DFT results

Within DFT (PBEsol), Ge$_2$Zn$_3$As$_2$O$_2$ in #139 is found to have a softest optical mode frequency at q = 0 (negative if unstable) of -264.2 1/cm.